r2SCAN-D4//ωB97X-D3(BJ) run on gas-phase dissociative ionization e⁻ + SnCl(NMe2) → Sn(NMe2)⁺ + Cl + 2 e⁻ (remark: not checked against measurements) finished: reaction threshold energy from thermochemistry at 0 K = 10.56 eV
B2GP-PLYP-D3(BJ)//ωB97X-D3(BJ) run on gas-phase ion-pair formation e⁻ + SiMe(SiH3) → SiMe⁺ + SiH3⁻ + e⁻ (remark: not checked against measurements) finished: reaction threshold energy from thermochemistry at 0 K = 8.24 eV
PBE0-D3(BJ)//ωB97X-D3(BJ) run on gas-phase dissociative ionization e⁻ + BMe2(OMe) → BMe(OMe)⁺ + CH3 + 2 e⁻ (remark: not checked against measurements) finished: reaction threshold energy from thermochemistry at 0 K = 10.04 eV
r2SCAN-D4//ωB97X-D3(BJ) run on the gas-phase dissociative ionization e⁻ + HfCl3(NiPr2) → HfCl2(NiPr2)⁺ (rearranged) + Cl + 2 e⁻ (remark: not checked against measurements) finished: reaction threshold energy from thermochemistry at 0 K = 11.48 eV
PBE0-D3(BJ)//ωB97X-D3(BJ) run on process RuH₂F(g) + e⁻ → RuHF(g) + H⁺(g) + 2e⁻ (remark: not checked against measurements; a species has a lower, rearranged form; a ground state's spin is unsure) finished: reaction threshold energy from thermochemistry at 0 K = 15.90 eV
PBE0-D3(BJ)//ωB97X-D3(BJ) run on process VBr₃(g) + e⁻ → VBr₂(g) + Br⁺(g) + 2e⁻ (remark: not checked against measurements) finished: reaction threshold energy from thermochemistry at 0 K = 14.61 eV
r2SCAN-D4//ωB97X-D3(BJ) run on dipolar dissociation (DD) channel e⁻ + IrF₃Cl → F⁻ + [IrF₂Cl]⁺ + e⁻ (gas phase) (remark: not checked against measurements; a ground state's spin is unsure) finished: reaction threshold energy from thermochemistry at 0 K = 10.72 eV
ωB97M-V//ωB97X-D3(BJ) run on the gas-phase dissociative electron attachment e⁻ + SiF2(OH)2 → SiF(OH)2⁻ + F (remark: not checked against measurements) finished: reaction threshold energy from thermochemistry at 0 K = 5.28 eV
CCSD(T)//ωB97X-D3(BJ) run on gas-phase dissociative electron attachment e⁻ + MoEt → Mo⁻ + C2H5 (remark: not checked against measurements) finished: reaction threshold energy from thermochemistry at 0 K = 1.15 eV
PBE0-D3(BJ)//ωB97X-D3(BJ) run on reaction AlOF₂(g) + e⁻ → AlOF(g) + F⁻(g) (remark: not checked against measurements) finished: reaction threshold energy from thermochemistry at 0 K = 1.73 eV
PBE0-D3(BJ)//ωB97X-D3(BJ) run on gas-phase dissociative electron attachment e⁻ + AlH2(OEt) → AlH2⁻ + OEt (remark: not checked against measurements; a structure keeps a stray imaginary mode) finished: reaction threshold energy from thermochemistry at 0 K = 3.63 eV
PBE0-D3(BJ)//ωB97X-D3(BJ) run on the gas-phase dissociative electron attachment e⁻ + SbFCl → SbF + Cl⁻ (remark: not checked against measurements) finished: reaction threshold energy from thermochemistry at 0 K = -0.16 eV